Calculated properties

We ran r2SCAN on ScRh3C (space group Pm-3m) and found that its volume is 13.5 Å³/atom.

We ran HSE06 on SiS2 (space group Pnnm) and found that its theoretical smallest direct gap is 1.835 eV.

When Sn4Si3Ge3 (space group Cm) is calculated with SevenNet-0 (machine-learned potential), the bulk modulus is 54 GPa.

We ran PET-OMAD-S (machine-learned potential) on CdCN2 (space group R-3m) and found that its mean lattice thermal conductivity at 300 K is 4.763 W/(m K), its lattice thermal conductivity across the c axis at 300 K is 4.482 W/(m K), its lattice thermal conductivity along the c axis at 300 K is 5.327 W/(m K) and its mean lattice thermal conductivity at 300 K with a single isotope of each element is 4.795 W/(m K).

We ran MACE-MPA-0 (machine-learned potential) on HfO2 (space group Pa-3) (in the RuO2 lattice) and found that its lowest optical phonon at the zone centre (negative if imaginary) is -172.1 cm⁻¹.

We ran PBEsol on La2Ag5PtAl4 (space group Cmmm) and found that its bulk modulus is 98 GPa.

We ran BLYP on LuAgSn (space group P63mc) (in the ScAgSn lattice) and found that its theoretical band gap is 0.00 eV.

When La6IrO12 (space group R-3) (+0.8% uniaxial strain along [0001]) is calculated with r²SCANh, the theoretical band gap is 2.03 eV.

When ZnInAsSe (space group R3m) (biaxially strained by +1% in the (0001) plane) is calculated with TM, the volume is 25.8 Å³/atom.

When TiPdPtGa (space group F-43m) is calculated with LDA (remark: without LO-TO splitting), the top optical phonon is 205 cm-1.

We ran PBEsol on AlGaSbBi (space group I212121) and found that its shear modulus (Hill average) is 25.69 GPa, its Young's modulus (Hill average) is 65.21 GPa, its highest zone-centre vibration of the computed cell is 297.3 cm⁻¹, its energy of mixing from Ga2SbBi and Al2SbBi in the P-4m2 structure is 4.629 meV/atom, its Poisson's ratio (Hill average) is 0.269 and its longitudinal speed of sound in a polycrystal is 3.729 km/s.

When SnSi9 (space group Imm2) (in the GeSi9 lattice) is calculated with r2SCAN, the theoretical smallest direct gap is 0.380 eV.

When Ti2FeIr2PdAl2 (space group P-4m2) (+2% biaxial strain in the (001) plane) is calculated with SevenNet-l3i5 (machine-learned potential) (remark: without LO-TO splitting), the top optical phonon is 335 cm-1.

When Li2ZnCdIn2Se6 (space group P1) is calculated with r²SCAN+D3(BJ)-ATM, the hole mass (harmonic mean over directions) is 0.474 m_e and the energy of mixing from LiCdInSe3 and LiZnInSe3 in the Cm structure is 1.414 meV/atom.

When ScGaAl2N4 (space group P2/m) is calculated with r2SCAN, the energy of formation is -1.29 eV/atom.

We ran HSE06 on CuAlSnTe4 (space group I-4) and found that its energy of formation is -0.37 eV/atom.

When tetragonal scheelite BiVO4 (space group I41/a) (biaxially strained by -1% in the (001) plane) is calculated with DD-r²SCANH, the theoretical band gap is 3.52 eV.

We ran r2SCAN on Mo2PtRh (space group Pmm2) and found that its electron-phonon coupling constant λ is 0.366 and its electrons' mean free path at 300 K is 8.611 nm.

When ZrWGeSi3 (space group P4mm) is calculated with PBEsol, the elastic constant C33 is 335.5 GPa, the elastic constant C44 is 174.6 GPa, the Drude plasma energy (mean over directions) is 4.566 eV, the Drude plasma energy (in the basal plane) is 5.092 eV, the Drude plasma energy (along c) is 3.269 eV and the resistivity times mean free path, ρλ (mean over directions) is 16.37 10⁻¹⁶ Ω m².

When AlBN2 (space group P-4m2) (under 2.5 GPa) is calculated with r2SCAN, the lattice constant a is 2.789 Å, the lattice constant c is 8.179 Å, the density is 3.436 g/cm³, the mean distance to the nearest neighbour is 1.708 Å, the shortest distance from Al to its first shell of neighbours is 1.824 Å and the longest distance from Al to its first shell of neighbours is 1.831 Å.

When MgZr3C (space group Pm-3m) is calculated with PBEsol+SOC, the density of states within about 0.2 eV of the Fermi level is 0.560 states/eV per atom.

We ran HSE06 on Y2Pt2Ag (space group Immm) and found that its energy of formation is -1.06 eV/atom.

When InSbS3 (space group C2/m) (biaxially strained by -0.5% in the (100) plane) is calculated with r²SCAN+D3(BJ), the volume is 24.2 Å³/atom.

When In2Al2As3Sb (space group R3m) (uniaxial strain ∥ [1-100]: +1%) is calculated with SG4, the volume is 26.9 Å³/atom.

When ZnAlAsSe (space group R3m) is calculated with PET-MAD-S 1.6 (machine-learned potential), the volume is 22.8 Å³/atom.

When Si3C (space group Imm2) is calculated with PBEsol, the volume is 14.7 Å³/atom.

We ran MS-PBEl on PtAg3 (space group Pm-3m) (uniaxial ε_[111] = +3%, ε_⊥ = 0) and found that its density of states within about 0.2 eV of the Fermi level is 0.318 states/eV per atom, its mean Fermi velocity is 8.683 10⁵ m/s, its energy relative to the unstrained cell is 8.772 meV/atom and its uniaxial stress, positive in tension is 5.727 GPa.

When Ni4AuCuSn2 (space group Amm2) is calculated with PBEsol, the lowest optical phonon at the zone centre (negative if imaginary) is 55.51 cm⁻¹, the electron-phonon coupling constant λ is 0.271 and the electrons' mean free path at 300 K is 7.928 nm.

When AlGa3N2As2 (space group P3m1) is calculated with PBEsol+SOC, the theoretical band gap is 0.00 eV.

When CoAl4 (space group R-3m) is calculated with PBEsol, the density of states within about 0.2 eV of the Fermi level is 0.485 states/eV per atom, the spin polarisation near the Fermi level is -15.76 %, the shear modulus (Hill average) is 53.50 GPa, the Young's modulus (Hill average) is 137.0 GPa, the elastic constant C11 is 173.4 GPa and the elastic constant C12 is 59.62 GPa.

When Zr6SnSi (space group Pm-3) is calculated with HSE06, the theoretical band gap is 0.00 eV.

When Sr2SnO2SeS (space group Cm) is calculated with r2SCAN, the theoretical smallest direct gap is 2.652 eV.